When a substitutional Co impurity at the Si site in 4H-SiC (P6₃mc, no. 186) (4H, Si(h) site, charge state -2, 3 unpaired electrons) is calculated with r2SCAN + T-matrix (remark: not checked against measurements; the defect's scattering is probably a little low; a charged defect's resonance can depend on the cell's size; leaves out scattering by the defect's spin or reorientation), the lowest phonon scattering resonance frequency (sharp or broad) from phase-shift analysis is 6.0 THz.